DFT results

Within r2SCAN, Hf2TiCN2 (I4mm) (on the lattice of TiNb2CN2) is found to have a density of states within about 0.2 eV of the Fermi level of 0.284 states/eV per atom, a Drude plasma energy (mean over directions) of 6.256 eV, a Drude plasma energy (in the basal plane) of 6.806 eV, a Drude plasma energy (along c) of 4.977 eV, a resistivity times mean free path, ρλ (mean over directions) of 9.658 10⁻¹⁶ Ω m² and a resistivity times mean free path, ρλ (in the basal plane) of 8.335 10⁻¹⁶ Ω m².
Within PBEsol, NiMnSi4 (P4/mmm) is found to have a density of states within about 0.2 eV of the Fermi level of 0.513 states/eV per atom, a shear modulus (Hill average) of 88.65 GPa, a Young's modulus (Hill average) of 227.1 GPa, an elastic constant C11 of 233.5 GPa, an elastic constant C12 of 133.6 GPa and an elastic constant C13 of 117.5 GPa.
NbHf2C3 (P-3m1) (+1.6% uniaxial strain along [0001]) was studied in PBEsol, where its density of states within about 0.2 eV of the Fermi level equals 0.269 states/eV per atom, its energy relative to the unstrained cell equals 4.365 meV/atom and its uniaxial stress, positive in tension equals 7.131 GPa.
AlTi2C MAX phase (P63/mmc) was studied in HSE06, where its density of states within about 0.2 eV of the Fermi level equals 0.239 states/eV per atom.